Relaxed structures from a DFT study of these cases:
- the reaction Sn(dmae)2* + F* + Hdmae(g) → Sn(dmae)3* + HF(g) (dmae = 2-dimethylaminoethoxide) at a top Sn atom (originally bonded to 6 F) on SnF4(001)
- the reaction Sn(dmae)3* + F* → Sn vacancy + SnF(dmae)3(g) (dmae = 2-dimethylaminoethoxide) at a top Sn atom (originally bonded to 6 F) on SnF4(001)
- the reaction Sn* + 4 F* → Sn vacancy + SnF4(g) at a top Sn atom (originally bonded to 6 F) on SnF4(001)
- the reaction Sn* + 4 F* + 3 Hdmae(g) → Sn vacancy + SnF(dmae)3(g) + 3 HF(g) (dmae = 2-dimethylaminoethoxide) at a top Sn atom (originally bonded to 6 F) on SnF4(001)
- the etch reaction SnF4(s) + 3 Hdmae(g) → SnF(dmae)3(g) + 3 HF(g) (dmae = 2-dimethylaminoethoxide) of bulk SnF4 (I4/mmm)
- a top Sn atom (originally bonded to 6 F) carrying 2 dmae (the surface has 2 F fewer; dmae = 2-dimethylaminoethoxide) on SnF4(001)
- a top Sn atom (originally bonded to 6 F) carrying 3 dmae (the surface has 3 F fewer; dmae = 2-dimethylaminoethoxide) on SnF4(001)

They can include metastable forms and reference structures, such as a clean host or a free molecule. Learned potentials proposed many of the starting structures, and made any amorphous part.

A slab (C12F117H30N3O3Sn30), relaxed in r2SCAN+rVV10 with the first 40 atoms held:
195
Lattice="12.8433 0 0 0.0001 12.8432 0 0 0 30" pbc="T T F"
F 6.421 -0.001 6
F 2.568 1.284 6
F 11.558 2.568 6
F 7.705 3.852 6
F 3.853 5.136 6
F 0 6.421 6
F 8.99 7.705 6
F 5.137 8.99 6
F 1.284 10.274 6
F 10.274 11.558 6
Sn 6.421 -0.001 7.871
F 4.495 0.642 7.851
F 10.916 0.641 7.852
Sn 2.568 1.284 7.872
F 0.641 1.926 7.852
F 7.064 1.926 7.851
Sn 11.558 2.568 7.872
F 3.21 3.21 7.852
F 9.632 3.211 7.852
Sn 7.705 3.852 7.872
F 5.779 4.495 7.852
F 12.201 4.494 7.852
Sn 3.852 5.137 7.872
F 1.926 5.779 7.852
F 8.348 5.779 7.852
Sn -0.001 6.421 7.871
F 4.495 7.063 7.851
F 10.916 7.063 7.852
Sn 8.99 7.705 7.872
F 0.642 8.347 7.852
F 7.063 8.348 7.852
Sn 5.137 8.989 7.872
F 3.21 9.632 7.852
F 9.633 9.632 7.852
Sn 1.284 10.274 7.872
F 5.779 10.916 7.852
F 12.201 10.916 7.852
Sn 10.274 11.558 7.872
F 1.927 12.2 7.852
F 8.348 12.2 7.852
F 2.572 1.279 9.761
F 8.991 1.261 9.824
F 5.132 2.571 9.812
F 11.56 2.567 9.762
F 1.295 3.842 9.773
F 7.701 3.848 9.762
F 3.852 5.137 9.762
F 10.264 5.146 9.794
F 0.004 6.426 9.761
F 6.424 6.432 9.801
F 2.571 7.711 9.792
F 8.984 7.715 9.762
F 5.136 8.99 9.761
F 11.558 8.993 9.822
F 1.292 10.275 9.761
F 3.876 11.557 9.83
F 10.27 11.554 9.762
F 6.419 12.842 9.761
F 12.823 12.837 9.805
F 7.689 10.294 9.869
F 4.515 0.647 11.733
F 10.907 0.623 11.708
Sn 8.99 1.285 11.715
F 0.663 1.916 11.691
F 7.059 1.89 11.702
Sn 5.14 2.574 11.702
F 3.199 3.177 11.717
F 9.633 3.21 11.682
Sn 1.281 3.852 11.661
F 5.763 4.506 11.689
F 12.197 4.508 11.65
Sn 10.274 5.137 11.685
F 1.937 5.769 11.671
F 8.354 5.786 11.684
Sn 6.424 6.424 11.69
F 4.498 7.061 11.719
F 10.921 7.063 11.706
Sn 2.568 7.705 11.68
F 0.648 8.37 11.712
F 7.019 8.366 11.73
Sn 11.556 8.991 11.712
F 3.236 9.625 11.713
F 9.634 9.646 11.714
F 12.235 10.903 11.726
Sn 3.846 11.566 11.719
F 1.921 12.219 11.685
Sn 12.839 12.842 11.695
Sn 7.7 10.276 11.76
F 5.776 10.93 11.798
F 8.313 12.211 11.786
F 1.178 3.86 13.54
F 0.016 0.014 13.581
F 8.987 1.287 13.605
F 5.256 2.582 13.582
F 11.526 2.562 13.608
F 7.753 3.854 13.614
F 10.291 5.128 13.576
F 6.442 6.422 13.574
F 2.578 7.65 13.558
F 8.973 7.701 13.623
F 11.541 9 13.601
F 7.738 10.234 13.649
F 3.746 11.639 13.591
F 3.765 4.915 13.746
F 0.018 6.494 13.695
F 10.344 11.551 13.698
F 1.478 10.229 13.816
F 2.803 1.442 13.959
F 5.028 9.135 13.953
F 6.152 12.575 14.171
Sn 11.589 2.607 15.491
Sn 7.657 3.798 15.498
Sn 8.94 7.682 15.506
F 0.556 1.74 15.638
F 7.055 1.875 15.555
F 9.63 3.198 15.618
F 12.237 4.537 15.567
F 5.867 4.705 15.578
Sn 3.773 4.885 15.633
F 8.409 5.723 15.611
Sn 0.039 6.532 15.582
F 10.877 7.023 15.609
F 9.663 9.604 15.622
Sn 10.429 11.518 15.582
F 10.899 0.67 15.67
F 2.005 6.041 15.663
F 4.584 6.865 15.656
F 6.978 8.205 15.668
F 0.362 8.524 15.742
Sn 1.601 10.285 15.696
F 12.396 10.997 15.657
Sn 2.685 1.51 15.841
F 2.149 3.578 15.845
Sn 4.893 8.935 15.826
F 8.477 12.154 15.753
F 1.856 12.383 15.799
F 2.816 8.566 15.945
F 3.682 10.661 15.94
F 4.316 2.845 16.016
Sn 6.426 12.718 16.03
O 4.383 0.347 16.543
O 6.156 10.638 16.511
F 11.583 2.642 17.398
F 7.64 3.817 17.399
F 8.98 7.722 17.411
F 3.849 5.087 17.537
F 0.003 6.373 17.469
F 10.475 11.456 17.481
H 7.58 9.552 17.577
F 1.464 10.35 17.602
H 8.565 1.608 17.653
H 5.618 6.414 17.682
C 6.762 10.25 17.759
O 6.867 0.41 17.868
H 0.194 0.912 17.892
H 3.372 11.942 17.853
C 4.067 12.784 17.888
N 2.207 1.544 18.017
H 6.993 7.5 18
N 5.086 8.446 17.995
H 0.895 3.204 18.069
H 3.334 7.273 18.128
H 1.353 12.427 18.111
H 8.863 12.807 18.243
C 8.172 0.808 18.284
H 2.617 3.61 18.301
C 5.966 7.266 18.252
H 7.165 11.13 18.259
C 1.109 0.603 18.387
H 3.076 9.014 18.397
H 4.979 12.49 18.4
C 1.832 2.894 18.522
C 3.488 1.115 18.64
H 4.185 1.954 18.593
C 3.742 8.174 18.577
C 5.69 9.645 18.638
H 9.815 3.296 18.804
H 4.888 10.367 18.793
H 10.794 0.906 19.226
H 5.893 7.039 19.318
H 0.972 0.674 19.469
H 1.699 2.81 19.604
H 6.096 9.348 19.609
H 3.298 0.857 19.686
C 8.023 1.307 19.727
H 7.232 2.061 19.748
H 3.87 8.021 19.652
C 9.513 3.234 19.857
H 8.633 3.863 19.995
C 10.379 1.012 20.241
H 7.701 0.462 20.349
N 9.221 1.882 20.304
H 10.329 3.637 20.461
H 10.114 0.017 20.605
H 11.164 1.418 20.884

A slab (C12F117H30N3O3Sn30), relaxed in r2SCAN+rVV10 with the first 40 atoms held:
195
Lattice="12.8433 0 0 0.0001 12.8432 0 0 0 30" pbc="T T F"
F 6.421 -0.001 6
F 2.568 1.284 6
F 11.558 2.568 6
F 7.705 3.852 6
F 3.853 5.136 6
F 0 6.421 6
F 8.99 7.705 6
F 5.137 8.99 6
F 1.284 10.274 6
F 10.274 11.558 6
Sn 6.421 -0.001 7.871
F 4.495 0.642 7.851
F 10.916 0.641 7.852
Sn 2.568 1.284 7.872
F 0.641 1.926 7.852
F 7.064 1.926 7.851
Sn 11.558 2.568 7.872
F 3.21 3.21 7.852
F 9.632 3.211 7.852
Sn 7.705 3.852 7.872
F 5.779 4.495 7.852
F 12.201 4.494 7.852
Sn 3.852 5.137 7.872
F 1.926 5.779 7.852
F 8.348 5.779 7.852
Sn -0.001 6.421 7.871
F 4.495 7.063 7.851
F 10.916 7.063 7.852
Sn 8.99 7.705 7.872
F 0.642 8.347 7.852
F 7.063 8.348 7.852
Sn 5.137 8.989 7.872
F 3.21 9.632 7.852
F 9.633 9.632 7.852
Sn 1.284 10.274 7.872
F 5.779 10.916 7.852
F 12.201 10.916 7.852
Sn 10.274 11.558 7.872
F 1.927 12.2 7.852
F 8.348 12.2 7.852
F 6.419 0.004 9.76
F 2.565 1.286 9.761
F 8.997 1.289 9.803
F 5.124 2.554 9.81
F 11.563 2.567 9.761
F 7.699 3.849 9.761
F 1.295 3.853 9.772
F 3.858 5.131 9.762
F 10.256 5.131 9.785
F 0.007 6.417 9.761
F 6.419 6.431 9.804
F 2.572 7.703 9.817
F 8.988 7.706 9.762
F 5.136 8.988 9.762
F 11.565 9.007 9.807
F 1.289 10.278 9.762
F 7.681 10.267 9.841
F 10.268 11.562 9.762
F 12.835 12.838 9.816
F 3.869 11.573 9.874
Sn 12.835 0.001 11.706
F 10.914 0.656 11.716
Sn 8.984 1.284 11.693
F 0.632 1.926 11.714
F 7.056 1.915 11.699
Sn 5.133 2.57 11.699
F 3.195 3.178 11.7
F 9.635 3.21 11.709
Sn 1.279 3.855 11.66
F 5.794 4.493 11.702
F 12.192 4.487 11.652
Sn 10.274 5.139 11.675
F 1.954 5.775 11.704
F 8.345 5.764 11.697
Sn 6.423 6.422 11.693
F 4.493 7.053 11.729
F 10.94 7.065 11.652
Sn 2.57 7.709 11.707
F 0.645 8.351 11.707
F 7.049 8.356 11.724
Sn 11.557 8.99 11.698
F 3.23 9.628 11.704
F 9.633 9.64 11.709
Sn 7.7 10.276 11.732
F 12.199 10.914 11.713
F 1.929 12.242 11.719
F 8.314 12.201 11.691
F 4.502 0.637 11.782
F 5.778 10.946 11.786
Sn 3.844 11.561 11.767
F 1.207 3.855 13.535
F 8.91 1.17 13.568
F 5.202 2.586 13.578
F 10.345 5.237 13.554
F 6.431 6.439 13.576
F 2.61 7.75 13.595
F 9.06 7.685 13.621
F 11.571 8.976 13.589
F 7.731 10.276 13.621
F 0.001 12.831 13.591
F 3.834 4.922 13.736
F 0.109 6.427 13.703
F 1.307 10.277 13.652
F 3.723 11.525 13.653
F 10.263 11.574 13.695
F 11.335 2.611 13.818
F 7.962 3.799 13.8
F 5.165 9.118 13.78
F 2.701 1.399 13.926
F 6.09 12.648 14.104
Sn 9.118 7.625 15.504
Sn 1.293 10.338 15.533
F 6.808 1.998 15.637
F 5.971 4.584 15.633
Sn 3.932 4.765 15.613
Sn 0.193 6.368 15.587
F 4.583 6.931 15.557
F 11.053 7.024 15.623
F 7.146 8.292 15.604
F 0.701 8.389 15.642
Sn 5.184 8.865 15.648
F 9.626 9.614 15.562
F 12.17 10.821 15.646
Sn 10.235 11.579 15.582
F 0.443 1.845 15.708
Sn 11.297 2.664 15.706
Sn 7.958 3.751 15.691
F 12.495 4.424 15.698
F 8.174 5.874 15.663
F 2.184 6.049 15.677
F 3.267 9.66 15.747
F 1.743 12.306 15.695
F 11.131 0.519 15.753
Sn 2.508 1.538 15.799
F 2.189 3.609 15.817
F 8.308 12.215 15.752
F 9.273 2.117 15.89
F 10.014 4.294 15.904
Sn 6.265 0.036 15.969
F 4.275 2.717 16.021
O 4.175 0.207 16.399
O 5.98 10.683 16.41
F 9.116 7.762 17.403
H 7.52 9.7 17.437
F 1.368 10.311 17.447
F 3.963 5.035 17.506
F 0.167 6.434 17.479
H 5.828 6.385 17.49
F 10.253 11.425 17.479
F 11.49 2.591 17.601
F 7.74 3.863 17.573
C 6.641 10.311 17.65
H 3.129 11.808 17.686
C 3.87 12.609 17.736
H 3.404 7.163 17.762
N 5.14 8.374 17.825
O 6.6 0.408 17.872
H 0.069 0.952 17.89
H 8.309 1.597 17.895
N 2.118 1.469 17.98
H 7.084 7.533 18.004
H 1.166 12.401 18.027
H 0.918 3.208 18.067
C 6.05 7.229 18.132
H 3.094 8.895 18.059
H 6.961 11.216 18.158
H 4.771 12.24 18.214
C 0.978 0.577 18.345
H 2.663 3.496 18.313
C 3.754 8.056 18.27
H 8.581 12.728 18.251
C 7.893 0.723 18.391
H 4.135 1.731 18.522
C 1.831 2.829 18.519
C 5.641 9.588 18.521
C 3.384 0.939 18.553
H 4.785 10.232 18.716
H 9.732 2.914 19.193
H 5.875 6.941 19.171
H 3.779 7.868 19.346
H 10.481 0.471 19.447
H 0.878 0.61 19.432
H 6.088 9.294 19.475
H 3.202 0.651 19.593
H 1.685 2.731 19.598
C 7.717 1.013 19.884
H 6.954 1.788 20
C 9.33 2.813 20.21
H 8.477 3.484 20.308
H 7.355 0.105 20.383
C 10.031 0.52 20.451
N 8.927 1.457 20.548
H 9.691 12.36 20.719
H 10.109 3.133 20.908
H 10.812 0.817 21.156

A slab (C12F117H30N3O3Sn30), relaxed in r2SCAN+rVV10 with the first 40 atoms held:
195
Lattice="12.8433 0 0 0.0001 12.8432 0 0 0 30" pbc="T T F"
F 6.421 -0.001 6
F 2.568 1.284 6
F 11.558 2.568 6
F 7.705 3.852 6
F 3.853 5.136 6
F 0 6.421 6
F 8.99 7.705 6
F 5.137 8.99 6
F 1.284 10.274 6
F 10.274 11.558 6
Sn 6.421 -0.001 7.871
F 4.495 0.642 7.851
F 10.916 0.641 7.852
Sn 2.568 1.284 7.872
F 0.641 1.926 7.852
F 7.064 1.926 7.851
Sn 11.558 2.568 7.872
F 3.21 3.21 7.852
F 9.632 3.211 7.852
Sn 7.705 3.852 7.872
F 5.779 4.495 7.852
F 12.201 4.494 7.852
Sn 3.852 5.137 7.872
F 1.926 5.779 7.852
F 8.348 5.779 7.852
Sn -0.001 6.421 7.871
F 4.495 7.063 7.851
F 10.916 7.063 7.852
Sn 8.99 7.705 7.872
F 0.642 8.347 7.852
F 7.063 8.348 7.852
Sn 5.137 8.989 7.872
F 3.21 9.632 7.852
F 9.633 9.632 7.852
Sn 1.284 10.274 7.872
F 5.779 10.916 7.852
F 12.201 10.916 7.852
Sn 10.274 11.558 7.872
F 1.927 12.2 7.852
F 8.348 12.2 7.852
F 2.572 1.279 9.761
F 8.991 1.263 9.823
F 5.133 2.571 9.811
F 11.56 2.567 9.762
F 1.294 3.841 9.774
F 7.702 3.848 9.762
F 3.852 5.137 9.762
F 10.264 5.144 9.798
F 0.004 6.425 9.761
F 6.424 6.431 9.804
F 2.57 7.712 9.79
F 8.984 7.714 9.762
F 5.135 8.99 9.761
F 11.557 8.992 9.816
F 1.291 10.275 9.761
F 3.875 11.557 9.825
F 10.27 11.554 9.763
F 6.419 12.842 9.761
F 12.824 12.839 9.804
F 7.688 10.292 9.864
Sn 12.838 -0.001 11.694
F 4.514 0.647 11.728
F 10.909 0.629 11.706
Sn 8.99 1.285 11.714
F 0.662 1.917 11.694
F 7.06 1.893 11.703
Sn 5.139 2.574 11.701
F 3.199 3.177 11.716
F 9.633 3.209 11.689
Sn 1.28 3.853 11.663
F 5.763 4.505 11.691
F 12.196 4.506 11.653
Sn 10.273 5.137 11.689
F 1.937 5.769 11.67
F 8.352 5.784 11.686
Sn 6.423 6.424 11.693
F 4.497 7.061 11.719
F 10.92 7.063 11.703
Sn 2.568 7.705 11.678
F 0.646 8.369 11.708
F 7.018 8.365 11.728
Sn 11.555 8.991 11.706
F 3.236 9.625 11.71
F 9.632 9.643 11.709
F 12.234 10.904 11.72
Sn 3.846 11.566 11.714
F 1.92 12.22 11.681
Sn 7.699 10.275 11.754
F 5.775 10.929 11.792
F 8.311 12.211 11.779
F 1.183 3.864 13.541
F 0.016 0.011 13.58
F 8.988 1.282 13.603
F 5.251 2.577 13.582
F 11.535 2.561 13.632
F 7.749 3.859 13.629
F 10.291 5.131 13.579
F 6.438 6.421 13.576
F 2.574 7.652 13.556
F 8.969 7.692 13.622
F 11.539 9.002 13.595
F 7.736 10.235 13.643
F 3.747 11.641 13.586
F 0.014 6.487 13.692
F 10.34 11.557 13.676
F 3.775 4.91 13.751
F 1.477 10.232 13.807
F 2.794 1.442 13.961
F 5.026 9.13 13.951
F 6.153 12.579 14.157
F 7.06 1.872 15.546
Sn 11.585 2.605 15.515
Sn 7.662 3.792 15.514
Sn 8.939 7.681 15.506
F 9.631 3.196 15.612
F 12.239 4.535 15.581
F 5.871 4.698 15.599
Sn 3.775 4.881 15.638
F 8.408 5.724 15.627
Sn 0.04 6.529 15.578
F 10.877 7.021 15.608
F 9.664 9.603 15.594
F 12.389 10.995 15.642
Sn 10.426 11.514 15.558
F 10.896 0.662 15.673
F 0.552 1.739 15.658
F 2.006 6.035 15.655
F 4.585 6.861 15.656
F 6.978 8.206 15.667
F 0.362 8.523 15.725
Sn 1.6 10.28 15.686
F 8.472 12.147 15.735
Sn 2.684 1.505 15.842
F 2.15 3.573 15.847
Sn 4.894 8.933 15.824
F 1.851 12.381 15.795
F 2.815 8.562 15.945
F 3.675 10.658 15.925
F 4.316 2.839 16.018
Sn 6.422 12.715 16.015
O 4.38 0.336 16.531
O 6.148 10.643 16.498
F 11.565 2.641 17.419
F 7.663 3.803 17.414
F 8.988 7.748 17.408
F 3.847 5.088 17.541
F 0.014 6.393 17.466
F 10.463 11.433 17.459
H 7.579 9.587 17.585
F 1.452 10.345 17.591
H 5.638 6.422 17.676
O 6.824 0.421 17.842
C 6.746 10.271 17.758
H 3.36 11.93 17.834
H 0.192 0.922 17.912
C 4.063 12.765 17.875
N 2.212 1.535 18.017
H 8.449 1.701 18.025
H 7 7.522 18.005
N 5.085 8.449 17.99
H 0.91 3.202 18.079
H 3.341 7.263 18.127
H 1.342 12.425 18.101
H 8.856 12.819 18.061
C 5.973 7.277 18.25
H 2.635 3.597 18.302
H 7.112 11.156 18.276
C 1.111 0.599 18.39
C 8.117 0.717 18.368
H 3.069 9.003 18.389
H 4.973 12.46 18.385
C 1.848 2.886 18.526
C 3.495 1.095 18.634
H 4.197 1.93 18.588
C 3.742 8.169 18.573
C 5.679 9.655 18.631
H 4.872 10.371 18.789
H 5.896 7.047 19.315
H 0.991 0.66 19.475
H 9.272 11.291 19.48
H 1.72 2.8 19.608
H 3.873 8.023 19.648
H 6.09 9.369 19.603
H 3.305 0.834 19.679
C 7.976 0.739 19.876
H 7.159 1.42 20.127
H 8.901 1.16 20.311
N 7.669 12.269 20.44
C 8.848 11.416 20.475
H 8.575 10.43 20.856
H 9.635 11.829 21.131
H 6.196 0.156 21.733
C 7.106 12.399 21.771
H 6.854 11.411 22.162
H 7.803 0.032 22.484

A slab (C12F117H30N3O3Sn30), relaxed in r2SCAN+rVV10 with the first 40 atoms held:
195
Lattice="12.8433 0 0 0.0001 12.8432 0 0 0 30" pbc="T T F"
F 6.421 -0.001 6
F 2.568 1.284 6
F 11.558 2.568 6
F 7.705 3.852 6
F 3.853 5.136 6
F 0 6.421 6
F 8.99 7.705 6
F 5.137 8.99 6
F 1.284 10.274 6
F 10.274 11.558 6
Sn 6.421 -0.001 7.871
F 4.495 0.642 7.851
F 10.916 0.641 7.852
Sn 2.568 1.284 7.872
F 0.641 1.926 7.852
F 7.064 1.926 7.851
Sn 11.558 2.568 7.872
F 3.21 3.21 7.852
F 9.632 3.211 7.852
Sn 7.705 3.852 7.872
F 5.779 4.495 7.852
F 12.201 4.494 7.852
Sn 3.852 5.137 7.872
F 1.926 5.779 7.852
F 8.348 5.779 7.852
Sn -0.001 6.421 7.871
F 4.495 7.063 7.851
F 10.916 7.063 7.852
Sn 8.99 7.705 7.872
F 0.642 8.347 7.852
F 7.063 8.348 7.852
Sn 5.137 8.989 7.872
F 3.21 9.632 7.852
F 9.633 9.632 7.852
Sn 1.284 10.274 7.872
F 5.779 10.916 7.852
F 12.201 10.916 7.852
Sn 10.274 11.558 7.872
F 1.927 12.2 7.852
F 8.348 12.2 7.852
F 0.009 0.01 9.806
F 6.419 -0.001 9.761
F 2.575 1.282 9.761
F 8.976 1.263 9.808
F 5.138 2.539 9.79
F 11.561 2.57 9.762
F 1.284 3.848 9.787
F 7.702 3.85 9.762
F 3.85 5.133 9.763
F 10.27 5.15 9.791
F 6.433 6.446 9.799
F 12.84 6.421 9.76
F 2.567 7.705 9.801
F 8.991 7.713 9.761
F 5.142 8.995 9.761
F 11.552 8.983 9.8
F 1.286 10.273 9.762
F 10.267 11.554 9.762
F 7.686 10.283 9.867
F 3.865 11.571 9.881
F 9.628 3.208 11.649
F 5.784 4.499 11.64
Sn 12.839 0 11.697
F 10.913 0.631 11.685
Sn 8.993 1.285 11.698
F 0.664 1.917 11.716
F 7.053 1.885 11.728
Sn 5.139 2.569 11.677
F 3.199 3.17 11.682
Sn 1.283 3.852 11.675
F 12.205 4.507 11.686
Sn 10.274 5.136 11.68
F 1.89 5.79 11.692
F 8.359 5.818 11.703
Sn 6.422 6.423 11.689
F 4.503 7.088 11.69
F 10.928 7.06 11.709
Sn 2.567 7.706 11.692
F 0.637 8.331 11.706
Sn 11.557 8.993 11.689
F 3.225 9.623 11.707
F 9.624 9.621 11.725
F 12.207 10.919 11.67
F 1.926 12.223 11.731
F 4.523 0.631 11.783
F 7.074 8.347 11.759
Sn 7.7 10.278 11.757
F 5.778 10.946 11.793
Sn 3.844 11.558 11.773
F 8.311 12.215 11.762
F 3.789 5.117 13.548
F 9.024 1.302 13.583
F 11.584 2.559 13.641
F 5.171 2.658 13.555
F 1.286 3.855 13.559
F 7.726 3.897 13.607
F 10.264 5.046 13.561
F 6.384 6.414 13.575
F 2.596 7.692 13.579
F 11.594 9.077 13.568
F 7.717 10.277 13.643
F 12.82 12.827 13.584
F 1.317 10.211 13.685
F 3.734 11.48 13.658
F 10.235 11.558 13.718
F 9.239 7.622 13.817
F 5.209 9.117 13.803
F 2.787 1.182 13.88
F 12.64 6.498 13.855
F 6.025 12.654 14.172
Sn 3.725 5.123 15.431
F 7.275 1.892 15.523
Sn 11.634 2.563 15.525
Sn 7.68 3.858 15.494
F 5.685 4.488 15.515
F 4.462 7.059 15.533
F 10.928 0.635 15.633
F 9.675 3.258 15.638
F 1.862 5.863 15.608
Sn 1.294 10.229 15.568
F 12.165 10.831 15.644
Sn 10.187 11.548 15.604
F 0.698 1.808 15.653
F 2.843 3.312 15.66
F 12.533 4.364 15.681
F 8.141 5.82 15.655
Sn 12.634 6.481 15.745
Sn 9.334 7.565 15.7
F 7.194 8.19 15.657
F 0.966 8.261 15.729
Sn 5.31 8.959 15.68
F 9.383 9.691 15.714
F 1.681 12.216 15.661
Sn 2.791 1.191 15.768
F 3.339 9.682 15.787
F 8.306 12.276 15.8
F 4.785 1.821 15.922
F 10.611 5.929 15.944
F 11.335 8.128 15.922
Sn 6.17 0.124 16.027
O 6.122 10.693 16.463
O 4.095 12.489 16.539
F 3.846 5.15 17.343
F 11.58 2.527 17.432
F 7.546 3.858 17.391
H 7.708 9.718 17.412
H 5.738 6.344 17.458
F 1.335 10.279 17.482
F 10.348 11.57 17.5
F 0.067 6.371 17.611
F 9.083 7.689 17.58
H 8.34 1.62 17.708
C 6.824 10.302 17.666
H 1.232 3.196 17.834
H 3.432 7.309 17.825
N 5.257 8.382 17.846
O 6.578 0.51 17.901
H 0.196 1.031 17.871
N 2.286 1.364 17.929
C 3.863 12.318 17.938
H 7.11 7.358 17.964
H 1.163 12.387 18.006
H 2.977 3.358 18.15
C 6.057 7.149 18.108
H 3.257 9.057 18.111
H 3.085 11.562 18.073
H 7.14 11.205 18.185
C 1.075 0.579 18.315
C 7.895 0.854 18.344
C 3.859 8.177 18.319
H 8.545 12.819 18.325
C 2.087 2.774 18.358
H 4.783 11.989 18.415
H 4.311 1.5 18.476
C 3.488 0.792 18.587
C 5.879 9.53 18.568
H 9.719 3.192 18.803
H 5.07 10.173 18.904
H 5.875 6.855 19.145
H 10.51 0.778 19.345
H 0.991 0.632 19.404
H 1.884 2.771 19.432
H 3.888 7.993 19.396
H 6.413 9.152 19.443
H 3.273 0.653 19.651
C 7.753 1.384 19.774
H 7.01 2.185 19.772
C 9.378 3.203 19.847
H 8.54 3.896 19.923
C 10.078 0.949 20.344
N 8.981 1.898 20.35
H 7.376 0.574 20.41
H 10.201 3.581 20.458
H 9.737 12.832 20.737
H 10.874 1.323 20.994
